DFT results

We ran B2GP-PLYP-D3(BJ)//ωB97X-D3(BJ) on the electron-induced dipolar dissociation of gaseous CHF2CHF2 into H⁻ and CHF2CF2⁺ (parent molecule: 1,1,2,2-tetrafluoroethane) (remark: not checked against measurements) and found that its reaction threshold energy from thermochemistry at 0 K is 12.72 eV.
When interstitial Cr (Cr_i) in BN [F-43m] is calculated with hybrid DFT (HSE06) (remark: a lower state may be missing; less sure for a partly filled d or f shell; a charge may not be stable; the host's gap may be too narrow; this method missed its lab check), the (+3/+2) defect level above the top of the valence band is 0.10 eV, the (+3/+2) defect level below the bottom of the conduction band is 5.69 eV, the (0/−2) defect level above the top of the valence band is 5.70 eV and the (0/−2) defect level below the bottom of the conduction band is 0.09 eV.
When the reaction HF* → F* + H* on Co(0001) is calculated with optB88-vdW//rev-vdW-DF2 (remark: not checked against measurements), the reaction energy at infinite separation of the adsorbed species is -0.90 eV.
We ran PBE0-D3(BJ)//ωB97X-D3(BJ) on the WOBr⁺ + Br + 2e⁻ channel in electron ionization of gaseous WOBr2 (remark: not checked against measurements; a ground state's spin is unsure) and found that its reaction threshold energy from thermochemistry at 0 K is 12.45 eV.
When subsurface interstitial O under the Al(111) surface (2.0 O atoms/nm², most stable site up to 2.15 Å deep) is calculated with rev-vdW-DF2, the largest shift in a host atom's position is 0.29 Å and the host-lattice strain energy is 0.21 eV.
When SiHF adsorbed on the Ru(0001) surface is calculated with rev-vdW-DF2 (remark: this method missed its lab check; a bond is so stretched that an adsorbate may be little more than its pieces; some starts fell apart, so it may be short-lived), the formation energy referenced to gas-phase HF, SiH4 and H2 is -3.17 eV.
We ran harmonic transition-state theory on RPBE//rev-vdW-DF2 on the dissociation of BHOCH(CH2N(CH3)2)(CH3)* into dmap* and BH* on the Ni(111) surface (dmap: 1-dimethylamino-2-propoxide) and found that its log10(k_1/s⁻¹), forward step, T = 200 °C is -3.9, its log10(k_1/s⁻¹), forward step, T = 300 °C is -0.9, its log10(k_1/s⁻¹), forward step, T = 400 °C is 1.1 and its log₁₀(k_−1/s⁻¹), reverse step, per site with θ = 1 for each reacting adsorbate, T = 300 °C is 5.7.
We ran HSE06 on r2SCAN geometries on an O atom (bonded to 3 In and 1 Zn at 2.06 to 2.17 Å) in non-crystalline In-Zn oxide of metal composition In:Zn = 1:1 (defect-free, quenched sample 1) (remark: such values missed their lab check; a learned potential made the glass) and found that its C_Q (e²qQ/h) of ¹⁷O is -2.93 MHz.